Calculated properties

Task: estimate the r2SCAN+rVV10 result for the band of the bend of SiH bonded to Si (mixed with the bend of SiH bonded to three Si; one mode per cell) at the reacting site after the step SiH2CH3* → SiH* + CH4(g) (at two bonded surface atoms (Si-SiH2CH3 and Si-H)) on Si(110) surface with all other sites capped by H (1.3 nm² cell) (remark: not checked against measurements; this method's intensities are noisy on Si and Ge, and weak ones by twofold or more; the product may have lower forms).
Answer: integrated IR absorption intensity per cell, polarised along the surface normal 0.3 km/mol

Q: What does rev-vdW-DF2 give for the band of the skeletal bend at C bonded to As and three C (mixed with the bend of AsH bonded to Al and C; bend of AsH bonded to three Al; the 2nd highest in wavenumber of 3 such; one mode per cell) at the reacting site after the step AsH2C(CH3)3(g) → AsHC(CH3)3* + H* (at two bonded surface atoms (bare Al and bare As)) on clean AlAs(110) (1.4 nm² cell) (remark: not checked against measurements; the product may have lower forms)?
A: The integrated IR absorption intensity per cell, polarised along the surface normal is 0.2 km/mol.

Q: What does PBEsol give for the band of the antisymmetric Hf-O stretch of O bonded to two Hf (mixed with the motion of the slab's own bonds; one mode per cell) at the reacting site after the step Hf-O-H* + HfCl4 → Hf-O-HfCl3* + HCl (earlier: HfCl4 binds at O-H and loses Cl as HCl, then H2O replaces the grafted group's Cl with OH, releasing HCl (three times)) on α-cristobalite SiO₂(101) slab bearing 4.9 single silanols (≡Si-OH) per square nanometer of surface (1.6 nm² cell) (remark: not checked against measurements; the product may have lower forms; less sure, as it couples to atoms that were held)?
A: The integrated IR absorption intensity per cell, polarised along the surface normal is 5.0 km/mol.

Task: estimate the PBEsol result for the band of the antisymmetric deformation of CH3 bonded to N (12 modes per cell) at the reacting site after the step N-H* + Hf(NMe2)4 → N-Hf(NMe2)3* + HNMe2 on β-Si3N4(0001) with 6.0 NH2 and 6.0 NH per nm² (1.5 nm² cell) (remark: not checked against measurements; the product may have lower forms).
Answer: integrated IR absorption intensity per cell, polarised along the surface normal 45 km/mol

Task: estimate the PBEsol result for the band of the N-H stretch of hydrogen-bonded NH bonded to three Al (one mode per cell) at the reacting site after the step N-H* + MoO2Cl2 → N-MoO2Cl* + HCl on AlN(10-10) with 1 ML NH₂ atop surface Al and 1 ML H atop surface N (one per site) (0.9 nm² cell) (remark: not checked against measurements; the product may have lower forms).
Answer: integrated IR absorption intensity per cell, polarised along the surface normal 110 km/mol

Task: estimate the rev-vdW-DF2 result for the band of the O-H stretch of OH bonded to two Al (the higher in wavenumber of 2 such; 2 modes per cell) at the reacting site before the step O-H* + SiH2Cl2 → O-SiH2Cl* + HCl on hydroxylated α-Al₂O₃(0001) (15.3 bridging OH/nm²) (1.4 nm² cell) (remark: not checked against measurements).
Answer: integrated IR absorption intensity per cell, polarised along the surface normal 20 km/mol

Task: estimate the r2SCAN+rVV10 result for the band of the rock of NH2 bonded to Ga (mixed with the rock of NH3 bonded to Ga; wag of NH2 bonded to Ga; the highest in wavenumber of 3 such; one mode per cell) on (3 NH₂ + NH₃)/GaN(0001) with one adsorbate atop every surface Ga (1.0 nm² cell) (remark: not checked against measurements; the slab has an unscreened polarization field).
Answer: integrated IR absorption intensity per cell, polarised along the surface normal 17 km/mol

Task: estimate the r2SCAN+rVV10 result for the band of the antisymmetric C-H stretch of CH3 bonded to Si (6 modes per cell) at the reacting site after the step O-H* + SiMe3Cl → O-SiMe3* + HCl on OH-covered monoclinic HfO₂(-111) (2.3 terminal OH nm⁻², 2.3 bridging OH nm⁻²) (1.3 nm² cell) (remark: not checked against measurements; the product may have lower forms).
Answer: integrated IR absorption intensity per cell, polarised along the surface normal 19 km/mol

Task: estimate the r2SCAN+rVV10 result for the band of the bend of SiH bonded to Cl and two Ge (mixed with the wag of SiH2 bonded to two Ge; the lower in wavenumber of 2 such; one mode per cell) at the reacting site before the step Cl* + H* → HCl(g) (with both atoms from the first of two neighbouring top atoms that aren't dimerised (SiH-Cl and SiH-H); each site atom also has an outer H) on otherwise H-covered Ge(001)-2×1, with its top layer of Si (2.6 nm² cell) (remark: not checked against measurements; this method's intensities are noisy on Si and Ge, and weak ones by twofold or more).
Answer: integrated IR absorption intensity per cell, polarised along the surface normal 0.1 km/mol